Calculated properties

## hexagonal Zr₃IrGa₅ in P6̄2m, (101̄0) surface plane, 11.5 Å slab
r2SCAN results
surface energy: 1.49 J/m2

## layered hexagonal MgMoN₂, Sr-on-Mg substitution (Sr(Mg)), 1 in every 8 substituted
r²SCAN+D3(BJ) results
substitution energy: 2.71 eV

## trigonal InAl₂P₃ in P3m1, Ge-on-Al substitution (Ge(Al)) (site 4 of 4), 1 in every 16 substituted
r²SCANh results
calculated gap between filled and empty levels: 0.000 eV

## tetragonal Y₂Rh₅As₂ in P4/mmm, Ag-on-Rh substitution (Ag(Rh)) (14-fold site), 1 in every 20 substituted
SevenNet-l3i5 (machine-learned potential) results
substitution energy: 0.37 eV

## orthorhombic BaNiGa₂ in Cmcm, (001) surface plane, 7.1 Å slab
PET-OMat-S (machine-learned potential) results
surface energy: 0.65 J/m2

## monoclinic Cd₄MgS₃TeSe in Cm
r2SCAN results
volume: 27.4 Å³/atom

## hexagonal LaSF in P6̄m2, (112̄0) surface plane, 16.4 Å slab
HSE06 results
surface energy: 0.86 J/m2

## trigonal ZrW₂CrMo₂N₆ in P312
PBEsol results
density: 10.96 g/cm³
mean distance to the nearest neighbour: 2.140 Å
lattice constant a: 4.942 Å
lattice constant c: 5.636 Å
mean distance from Mo to its 6 nearest neighbours: 2.177 Å
mean distance from Cr to its 6 nearest neighbours: 2.141 Å

## orthorhombic SrPd₂SnAs in Cmme, Pb-on-As substitution (Pb(As)), 1 in every 6 substituted
r2SCAN results
density of states within about 0.4 eV of the Fermi level: 0.464 states/eV per atom

## triclinic Hf₂S₂SeTe in P1, N-on-S substitution (N(S)) (site 2 of 4), 1 in every 8 substituted
r²SCAN+D3(BJ) results
remark: doubtful
substitution energy: 1.42 eV

## Nb₂Se, (100)-oriented film, ca. 14 Å thick, outermost niobium exchanged for tantalum
PBEsol results
mean distance to the nearest neighbour: 2.652 Å
height between the outermost atoms: 11.85 Å
distance from a replaced site to the nearest atom of the rest of the film: 2.637 Å

## rhombohedral VSnO₂ in R3̄m, (112̄0) surface plane, 9.1 Å slab
HSE06 results
work function: 3.76 eV

## tetragonal CoPtCu in I4mm
N12 results
net moment: 0.64 μB/atom

## hexagonal Ta₉Ni₂S₆ in P6̄2m
OFR2 results
density of states within about 0.4 eV of the Fermi level: 0.453 states/eV per atom

## tetragonal IrNi₄Zn₅ in P4/mmm, (110) surface plane, 4.1 Å slab
PBEsol results
work function: 4.62 eV

## alpha-cristobalite SiO₂ in P4₁2₁2, H-on-O substitution (H(O)), 1 in every 32 substituted
mBJ results
net spin moment of the cell: 1 μB
largest spin moment on one atom: 0.348 μB

## orthorhombic NbFe₄B₂ in Cmmm, (100) surface plane, 8.4 Å slab
HSE12s results
calculated band gap: 0.00 eV

## tetragonal BaAu₂AgGa in I4̄m2
PBEsol results
remark: without LO-TO splitting
top optical phonon: 144 cm-1

## trigonal SnGeS₂Se₂ in P3m1, neutral Se-on-Ge antisite defect (Se(Ge)), 24 atoms/cell
GW (G₀W₀@r²SCAN) results
calculated widest gap near the Fermi level: 0.971 eV
calculated gap between filled and empty levels: 0.971 eV

## monoclinic SrB₂S₄ in Cc, Bi-on-S substitution (Bi(S)) (site 2 of 4), 1 in every 24 substituted
HSE06 results
substitution energy: 3.68 eV

## monoclinic SrBi₂O₄ in C2/m, Ru-on-Bi substitution (Ru(Bi)) (site 2 of 2), 1 in every 8 substituted
r2SCAN results
net spin moment of the cell: 1 μB
largest spin moment on one atom: 0.585 μB

## rhombohedral Sr₂Ir₃Rh in R3̄m
vdW-DF3-opt1 results
density of states within about 0.4 eV of the Fermi level: 1.062 states/eV per atom

## TaAu4 in I4/mmm
PBEsol results
volume: 17.0 Å³/atom

## CaLaCo4As4 in P4/mmm, (101) surface, 7.4 Å film
r2SCAN results
remark: doubtful: the cells may be in different spin or electronic states, so their differences needn't come from the stated change
work function: 4.54 eV

## Ba2AuN in R3m, (11-20) surface, 6.0 Å film
r2SCAN results
mean distance to the nearest neighbour: 2.596 Å
distance between the film's outermost nuclei: 4.278 Å
shortest distance between two atoms: 2.375 Å

## tetragonal RbKCa₂Sb₂ in P4mm, Sr-on-Rb substitution (Sr(Rb)), 1 in every 4 substituted
r2SCAN results
net spin moment of the cell: 0.999 μB
largest spin moment on one atom: 0.038 μB

## TaPd₃, (101̄0)-oriented film, ~14 Å thick ({10-10} of the parent hexagonal lattice)
r2SCAN results
work function: 4.75 eV

## monoclinic Sc₅ZrN₆ in C2/m
PBEsol results
bulk modulus: 223 GPa

## MgZnGa4O8 in C2/m, neutral Mg-on-Ga antisite (4-fold site), 28-atom cell, from the pure elements
r2SCAN results
defect formation energy: 0.25 eV

## trigonal GaAlPAs in P3m1
PET-OMat-S (machine-learned potential) results
volume: 22.2 Å³/atom

## tetragonal LaCu₂GaGe in P4/nmm, Al-on-Ga substitution (Al(Ga)), with 25% aluminum
r2SCAN results
density of states within about 0.4 eV of the Fermi level: 0.385 states/eV per atom

## cubic Nb₃Mo₅ in Im3̄m
r²SCAN+rVV10 results
density of states within about 0.4 eV of the Fermi level: 0.543 states/eV per atom